DFT results

We ran optB88-vdW on ZrAuLi2 (space group Pmm2) (remark: doubtful: it includes the strain energy of another functional's geometry) and found that its heat of formation is -0.22 eV per atom.
When TiBiTe$_2$ (space group P$\bar{6}$m2, #187) is calculated with r2SCAN, the frequency of the lowest Γ-point optical mode (negative values denote imaginary frequencies) is 34.68 cm^-1.